First-principles data

| Formula | Symmetry | System | Theory | Remark | Result |
|---|---|---|---|---|---|
| CaLa2MnO6 | R-3 | - | B3LYP | - | largest local magnetic moment (spin contribution) 2.681 Bohr magnetons |
| Ca3Y | P4/nmm | - | DFT-HSE06 | - | electronic density of states near the Fermi level (within about 0.2 eV) 0.875 states/eV per atom |
| Hg₂Mg₄SeTe₅ | P3m1 | - | WC | - | heat of formation -0.66 eV atom⁻¹ |
| V6RhGa | Pm-3 | - | DFT-PBEsol | - | electronic density of states near the Fermi level (within about 0.2 eV) 1.105 states/eV per atom |
| Cr₃AgO₈ | C2/m | - | DFT-PBEsol | doubtful | largest local magnetic moment (spin contribution) 2.436 Bohr magnetons |
| Mg₃HgZn₄Te₈ | P3m1 | - | M05-2X | - | calculated smallest valence-to-conduction band gap at the same k-point 3.982 eV |
| Sr2CaNbO6 | C2/m | - | DFT-PBEsol | - | calculated energy gap 0.00 eV |
| Nb₂CoAl₃ | Cmmm | - | MACE-MPA-0 (machine-learned potential) | - | heat of formation -0.26 eV atom⁻¹ |
| NbRu4Al3 | Cmmm | -0.8% biaxial strain in the (100) plane | rMS-RPBEl | - | electronic density of states near the Fermi level (within about 0.2 eV) 0.430 states/eV per atom |
| ZrSnS₄ | P-4m2 | -2% [001] uniaxial strain | DFT-HSE06 | - | calculated smallest valence-to-conduction band gap at the same k-point 1.868 eV; E(ε) − E(0) 1.531 meV/atom; uniaxial stress (tension positive) -0.974 GPa |
| MoIrRu3Ni3 | P-4m2 | - | MACE-MPA-0 (machine-learned potential) | - | Hill-averaged shear modulus G_H 118.8 GPa; Young's modulus E in the Hill approximation 310.5 GPa; elastic constant C11 356.7 GPa; elastic constant C12 214.6 GPa; elastic constant C13 215.0 GPa; elastic constant C33 412.5 GPa |
| ScZnAlSn | Pmmm | - | SevenNet-l3i5 (machine-learned potential) | - | incompressibility 67 GPa |